Calculated properties

formula	symmetry	method	states at the Fermi level [per eV per atom]
Ba2Mg4InSn3	P-4m2, #115	r2SCAN	0.29
ordered Hf2Ge0.5Si0.5	I422, #97	r2SCAN	0.38
ZrNbAu	P4/nmm, #129	r2SCAN	0.80
La2Pd2Au	Cmmm, #65	r2SCAN	0.68